Decohesion at a (111) layer of osmium atoms substituting for iridium in Ir [Fm-3m, #225] (3.91 Os atoms/nm² (1 per 4 primitive surface cells), charge-neutral supercell, cleaved between atomic layers 2.22 Å apart) was studied in r2SCAN+rVV10 on r2SCAN geometries (remark: not checked against measurements), where its change in the work of rigid separation from the pure host value, per osmium atom equals 0.36 eV, its peak cohesive stress in unrelaxed cleavage, approximated by the stress at r2SCAN's peak-stress opening equals 46.9 GPa and its relative change in cohesive strength vs. the pure crystal (estimated at the r2SCAN peak-stress separation) equals 4.1 %.